crystal; space group; case; functional; remark; result; measured
Ag2Ca; Imma, orthorhombic; Zr substitutional on Ca, 1/8 substitution; r2SCAN; -; "cell length a 4.631 Å; b-axis lattice constant 7.130 Å; unit-cell parameter c 8.165 Å; doped-site bond distance d_avg, averaged over the 16 nearest neighbours 3.372 Å; atomic volume change ΔΩ/Ω0 -2.551 %"; -
Mn3Ni; P63/mmc, hexagonal; -; PBEsol; -; enthalpy of formation -0.10 eV/atom; -
OsBiSe; P21/c; -; LAK; doubtful: it includes the strain energy of another functional's geometry; enthalpy of formation 0.08 eV/atom; -
AlPdRhZn; P4mm, tetragonal; (110) slab, 10.7 Å thin film; LDA; -; calculated band-gap energy 0.00 eV; -
AgCuGa2Se4; I-4, tetragonal; -; B3LYP; -; "C44 33.02 GPa; VRH Poisson's ratio 0.296; longitudinal sound velocity vl (polycrystalline) 4.010 km/s; aggregate shear-wave velocity VS 2.160 km/s; elastic-constant Debye temperature TD 245.9 K"; -
In3Te3Y10; P-62m, hexagonal; neutral Te-on-Y antisite defect (next to 3 In, 2 Te and 10 Y), 32-atom host supercell; r2SCAN+D3(BJ)-ATM; -; D(E) averaged from about 0.4 eV below to about 0.4 eV above EF 0.761 states/eV per atom; -
Fe2MnNi; R-3m, rhombohedral; -; r2SCAN; doubtful; volume per atom 12.2 Å³ per atom; -
Ru3Si2V; P4/mmm, tetragonal; -; MACE-MPA-0 (machine-learned potential); without LO-TO splitting; highest-frequency Γ mode without LO–TO splitting 397 cm^-1; -
Ga3N4Sc; P-43m, cubic; -; HSE06; -; calculated band-gap energy 3.69 eV; -
O4SnZr; I41/a, tetragonal; -; MS2; -; calculated band-gap energy 3.75 eV; -
CuS4Sc8Se2Zn; C2/m, monoclinic; -; PBEsol; -; volume per atom 18.1 Å³ per atom; -
Ag4GeSe2SiTe4; Cm, monoclinic; -; r2SCAN; -; calculated band-gap energy 0.27 eV; -
La4O12Zr3; R-3, rhombohedral; neutral La-on-Zr antisite defect (site 2 of 2), 38-atom host supercell; r2SCAN; -; "average outward breathing displacement of the defect's nearest neighbours 0.187 Å; maximum displacement of a host atom from its unrelaxed position 0.367 Å"; -
AlAu4; I4/m, tetragonal; neutral Al vacancy, 25-atom host supercell; PBEsol; -; D(E) averaged from about 0.4 eV below to about 0.4 eV above EF 0.292 states/eV per atom; -
Sc2Se3 (scandium sesquiselenide); R-3m, rhombohedral; Br substitutional on Se (6-fold site), 1/21 substitution; LDA; -; "calculated largest energy gap near the Fermi level 1.204 eV; calculated electronic gap between occupied and empty levels 0.000 eV"; undoped Sc2Se3 (Fddd): band gap = 2.13 eV
Al16Rh7Ti6; Fm-3m, cubic; neutral Mg at an interstitial site, relative to the pure elements, supercell of 29 atoms; HSE06; doubtful: it includes the strain energy of another functional's geometry; defect formation energy 0.28 eV; -
Fe6Ge4Zr; R-3m, rhombohedral; -; r2SCAN+rVV10; not the ground state; enthalpy of formation -0.24 eV/atom; -
Sc3Si2; P4/mbm, tetragonal; Al substitutional on Si, 1/12 substitution; PET-OMat-S (machine-learned potential); -; substitution energy E_sub 1.07 eV; -
KNa2P; -; (110) film, about 8 Å thick (on the ordered crystal's own axes); TASK; -; ionization potential 2.49 eV; -
LaCuIn; P31m; Mg substituting for In, 1 in 9; BEEF-vdW; doubtful: it includes the strain energy of another functional's geometry; substitution energy E_sub 0.49 eV; -
AlGa8Pd6; R-3, rhombohedral; -; HISS; -; D(E) averaged from about 0.4 eV below to about 0.4 eV above EF 0.204 states/eV per atom; -
BeMgP4Sn2; I-4, tetragonal; In substitutional on Mg, 1/4 substitution; r2SCAN; -; "cell length a 5.651 Å; unit-cell parameter c 11.27 Å; doped-site bond distance d_avg, averaged over the 4 nearest neighbours 2.547 Å; atomic volume change ΔΩ/Ω0 0.835 %"; -
CCrNNb; R3m, rhombohedral; (11-20) slab, 9.2 Å thin film; r2SCAN; doubtful; WF 3.99 eV; -
ZrTa2N; P4/nmm; B substituting for N, 1 in 8; r2SCAN; -; substitution energy E_sub 2.40 eV; -